Simulation summary

* polar Pca2₁ phase of Hf0.5Zr0.5O2 with 6.25 cat.% Pb and compensating vacancies on 3.12% of O sites, zero stress, single Hf15Zr15Pb2O62 SQS cell, homogeneous polarization switching with polar and spacer layers interchanged: HSE06 on r2SCAN+rVV10 geometries computed band gap (at the transition state) 4.2 eV
* Mg and Hf co-doped wurtzite GaN (12.5% and 12.5% of cation sites, respectively), σ = 0, Ga36Mg6Hf6N48 SQS (one configuration), lowest path found for P reversal of 48 f.u., no constraint on the path: HSE06 on r2SCAN+rVV10 geometries computed band gap (at the transition state) 2.7 eV
* wurtzite AlN with Zn on 25% of the cation sites and V on 12.5% of the cation sites, stress-free, one quasi-random Al30Zn12V6N48 cell: DFT-HSE06 (remark: this method missed its lab check) computed band gap (counting any defect levels) 1.2 eV
* Ga-doped monoclinic ZrO2 (P21/c) with Ga on 12.5% of cation sites and charge-compensating vacancies on 3.12% of O sites, on a (001) polar-phase template at +2% epitaxial strain, in its own energetically favored orientation, one Zr28Ga4O62 quasirandom configuration: DFT-r2SCAN (remark: not checked against measurements) computed band gap (counting any defect levels) 4.0 eV
* polar Pca2₁ phase of ZrO2 with 9.38 cat.% Ba and compensating vacancies on 4.69% of O sites, fully relaxed Zr29Ba3O61 supercell, one special quasi-random structure: DFT-HSE06 (remark: not checked against measurements; the polar phase is strongly distorted) computed band gap (counting any defect levels) 5.3 eV
* polar Pca2₁ phase of HfO2 with 3.12 cat.% Be and compensating vacancies on 1.56% of O sites, σ = 0, Hf31BeO63 SQS (one configuration), lowest path found for P reversal of 32 f.u., no constraint on the path: HSE06 on r2SCAN+rVV10 geometries computed band gap (at the transition state) 6.0 eV
* Ba-doped monoclinic Hf0.5Zr0.5O2 (P21/c) with Ba on 6.25% of cation sites and charge-compensating vacancies on 3.12% of O sites, on a (001) polar-phase template at +2% epitaxial strain, in its own energetically favored orientation, one Hf15Zr15Ba2O62 quasirandom configuration: HSE06 on r2SCAN+rVV10 geometries (remark: not checked against measurements) computed band gap (counting any defect levels) 5.4 eV
* polar Pca2₁ phase of ZrO2 with 3.12 cat.% Ca and compensating vacancies on 1.56% of O sites, (111) epitaxial film, -1% biaxial strain, alloy modeled by one Zr31CaO63 SQS: HSE06 on r2SCAN+rVV10 geometries (remark: not checked against measurements) computed band gap (counting any defect levels) 5.0 eV
* 180° DW on (100) in o-Hf0.5Zr0.5O2 (Pca21), with the tetragonal pattern kept and the polar layers in register, cations ordered in planes that alternate along a: r2SCAN+rVV10 (remark: not checked against measurements) computed band gap (of a single domain, on the supercell's k-mesh) 4.6 eV, computed band gap (with the walls, on the supercell's k-mesh) 4.5 eV, upward shift of the valence band top from its single-domain position 0.04 eV, CBM shift with respect to the single domain -0.09 eV
* Y/F co-substituted polar orthorhombic Hf0.5Zr0.5O2, Y at 6.25% of the cation sublattice and F at 3.12% of the anion sublattice, fully relaxed, one Hf15Zr15Y2O62F2 SQS, uniform switching through the tetragonal P4_2/nmc structure: HSE06 on r2SCAN+rVV10 geometries computed band gap (at the transition state) 6.0 eV
* Al,Sc-codoped polar orthorhombic (Pca2_1) ZrO2 with Al on 3.12% and Sc on 3.12% of the cation sites and compensating vacancies on 1.56% of the O sites, fully relaxed Zr30AlScO63 supercell, one special quasi-random structure: DFT-HSE06 (remark: not checked against measurements) computed band gap (counting any defect levels) 5.1 eV
* 180° domain wall on the (21-30) plane in wurtzite AlN, IDB*, kink density 1 per 2.5 cells, wall displacement via kink migration, ε_xx = ε_yy = +5% with z along the polar axis: HSE06 on r2SCAN+rVV10 geometries (remark: not checked against measurements; small changes of the gap are unreliable) computed band gap (of a single domain, on the supercell's k-mesh) 4.6 eV, computed band gap (with the walls, on the supercell's k-mesh) 4.5 eV, upward shift of the valence band top from its single-domain position 0.06 eV, CBM shift with respect to the single domain -0.03 eV
* monoclinic (P21/c) ZrO2 with Y on 6.25% of the cation sites and compensating vacancies on 1.56% of the O sites, with the dopants filling adjacent cation planes in turn, normal to the polar phase's c axis, stress-free, Zr30Y2O63 cell: HSE06 on r2SCAN+rVV10 geometries (remark: not checked against measurements) computed band gap (counting any defect levels) 5.1 eV
* rocksalt-structured Ga0.75Sc0.25N with substitutional Lu at a cation fraction of 8.33%, fully relaxed Ga32Sc12Lu4N48 supercell, one special quasi-random structure: HSE06 on r2SCAN+rVV10 geometries (remark: this method missed its lab check) computed band gap (counting any defect levels) 2.4 eV
* superlattice of alternating (100) layers of anatase TiO2 and GeO2, sublayers of 1 and 1 cation planes, respectively, stress-free P21/m structure: DFT-PBEsol (remark: not checked against measurements) computed band gap 2.2 eV
* parallel bilayer of PtS2 on H-MoTe2 in AbA BcA stacking, sites labeled bottom to top, uppercase for anions and lowercase for cations, strained to the same lattice parameter: rev-vdW-DF2 with spin-orbit coupling (remark: not checked against measurements) computed band gap 0.7 eV